DFT results

[PBEsol] FeV6W (Amm2): bulk modulus K = 226 GPa
[PET-OMat-S (machine-learned potential)] Ba2Pd2Pt2Sb3 (I-4m2): bulk modulus K = 73 GPa
[LDA] ScIn3N4 (Pm-3m): bulk modulus K = 201 GPa
[PBEsol] Ag3Cu2Sc3 (P-62m): bulk modulus K = 96 GPa